SrCa₃Sn₄O₁₂ (Pm, monoclinic), CB electrons
functional: r2SCAN + SOC
thermoelectric power at 600 K and a carrier density of 1e+18 cm⁻³: -468 μV/K
thermoelectric power at 600 K and a carrier density of 1e+19 cm⁻³: -274 μV/K
thermoelectric power at 600 K and a carrier density of 1e+20 cm⁻³: -107 μV/K

TaVC₂ (R3̄m, rhombohedral)
functional: DFT-r2SCAN
theoretical band-gap energy: 0.00 eV

ordered PtTe₀.₅Se₁.₅ (C2/m, monoclinic)
functional: HSE06 + SOC
S_undoped(300 K): -154 μV/K
S_undoped(600 K): -115 μV/K
S_undoped(900 K): -111 μV/K

NdHo3S6 (P21/m), at 600 K
functional: DFT-r2SCAN
lattice thermal conductivity κ_L in the a direction: 1.3 W/m-K
lattice thermal conductivity κ_l in the b direction: 2.2 W/m-K
lattice part of the thermal conductivity along c: 1.8 W/m-K

InTeBr (P2₁/c, monoclinic)
functional: r2SCAN+rVV10
E_hull: 0.0 meV/atom
atomization energy per atom: 2.90 eV per atom
crystal density: 5.14 g/cm³
formation energy per atom including spin-orbit coupling: -0.683 eV per atom

monoclinic bismuth chromite
functional: r2SCAN+U
vibrational free energy F_vib at T = 50 K: 61 meV/atom
vibrational free energy F_vib at T = 100 K: 59 meV/atom
vibrational free energy F_vib at T = 200 K: 48 meV/atom
vibrational free energy F_vib at T = 298 K: 29 meV/atom
vibrational free energy F_vib at T = 600 K: -64 meV/atom
vibrational free energy F_vib at T = 1000 K: -244 meV/atom

Ni₂P₂Se₃S₃ (P1, triclinic), 600 K
functional: r2SCAN+rVV10
median group velocity of heat-carrying phonons along the direction of highest thermal conductivity: 2.9 km/s
τ_median of heat carriers along the axis of largest κ: 10 ps

double perovskite Sr₂InNbO₆ (P2₁/c, monoclinic)
functional: DFT-r2SCAN
main Raman peak position: 253 1/cm
integrated intensity of the strongest Raman line as a percentage of the total: 16
scattering efficiency of the strongest Raman line: 45 ×10⁻⁹ per cm per sr
spectrally integrated Raman efficiency (all bands): 270 ×10⁻⁹ per cm per sr
average electronic dielectric constant: 4.33